{"formula": "a-Fe66B17C9Mo8", "xc": "r²SCAN", "remark": "a learned potential made the glass", "mass density ρm [g/cm³]": 7.503, "mean coordination number": 11.7, "mean bond length [Å]": 2.460, "energy of formation from the elements [eV/atom]": 0.109}
{"formula": "glassy 53.4HfO2–24.2La2O3–22.4TiO2 (mol%)", "xc": "r²SCAN", "remark": "a learned potential made the glass", "low-frequency dielectric constant": 22.2}
{"formula": "glassy Si0.38Al0.37Y0.25O0.676N0.676", "xc": "r2SCAN with HSE06's shift", "remark": "a learned potential made the glass", "computed Tauc gap [eV]": 4.41, "refractive index at a wavelength of 633 nm": 1.966}
{"formula": "glassy 28.1Y2O3–43.8SiO2–17.2Al2O3–10.9Ta2O5 (mol%)", "xc": "a learned potential", "ρ_mass [g/cm³]": 4.477, "number density n [atoms/nm³]": 75.21, "mean coordination number (CN) of cations": 5.311}
{"formula": "glassy 90.7SiO2–9.3B2O3 (mol%)", "xc": "r2SCAN with HSE06's shift", "remark": "a learned potential made the glass", "computed Tauc gap [eV]": 8.33, "refractive index at a wavelength of 633 nm": 1.472}
{"formula": "amorphous Ge20Ag10Te40Se30", "xc": "r²SCAN", "remark": "a learned potential made the glass", "low-frequency dielectric constant": 21.6}
{"formula": "glassy Ga30Se70", "xc": "r2SCAN with HSE06's shift", "remark": "a learned potential made the glass", "refractive index at a wavelength of 1550 nm": 2.650}
{"formula": "glassy C45Si26B20N9 (ρ = 2.850 g/cm³)", "xc": "r2SCAN with HSE06's shift", "remark": "a learned potential made the glass; this method failed a lab check: refractive index", "refractive index at a wavelength of 633 nm": 2.968}